Computed values

Y2MnZn4Ga3 [P-4m2]; PET-OMat-S (machine-learned potential); elastic constant C44 45.33 GPa; Poisson's ratio (Hill average) 0.288; longitudinal speed of sound in a polycrystal 4.418 km/s; transverse speed of sound in a polycrystal 2.411 km/s; elastic Debye temperature 303.3 K
As₃BiGaIn₃ [P4/mmm]; PET-OMAD-S (machine-learned potential); elastic constant C44 9.08 GPa; Poisson's ratio (Hill average) 0.344; longitudinal speed of sound in a polycrystal 3.461 km/s; transverse speed of sound in a polycrystal 1.688 km/s; elastic Debye temperature 196.2 K
Hf₄InNi₄Sb₂Tl [I4̄]; PET-OMat-S+D3(BJ) (machine-learned potential); elastic constant C44 73.89 GPa; Poisson's ratio (Hill average) 0.249; longitudinal speed of sound in a polycrystal 4.637 km/s; transverse speed of sound in a polycrystal 2.680 km/s; elastic Debye temperature 335.0 K
GePt₃Si₂Ti₃ [P6̄]; MACE-MPA-0 (machine-learned potential); elastic constant C44 95.55 GPa; Poisson's ratio (Hill average) 0.319; longitudinal speed of sound in a polycrystal 4.931 km/s; transverse speed of sound in a polycrystal 2.542 km/s; elastic Debye temperature 341.9 K